Within ωB97M-V/SMD//B3LYP-D4, the aqueous cleavage of the Ti-N bond of Ti(NH2)3-NHTi(NH2)3 (a cluster model of a nitrogen-rich nitride of Ti) by HF2⁻ (3 additional explicit water molecules, 1 M etchant, pathway in which the metal first binds the incoming group) (remark: this method missed its lab check; no saddle was found, so a constrained structure stands in for it; includes the metal's uptake of water; the metal may hold too few waters; forms with a further bridge, which can be much lower, were left out) is found to have an electronic energy of the second transition state (Ti–N bond breaking) with respect to the isolated reactants of -447.5 kJ mol⁻¹. Within ωB97M-V/SMD//B3LYP-D4, Ge-Si bond oxidation by H2O2 + HF in water (SiGe, cluster model GeH(OH)2-SiH3) (stepwise oxidation mechanism, with 3 additional explicit waters, etchant as a preformed complex at 1 M) (remark: this method missed its lab check; no saddle was found, so a constrained structure stands in for it) is found to have an electronic energy of TS2 (Si–O bond formation) relative to separated reactants of -53.8 kJ mol⁻¹ and a ΔE_el(separated reactants → TS4, Si–F scission) of -32.7 kJ mol⁻¹.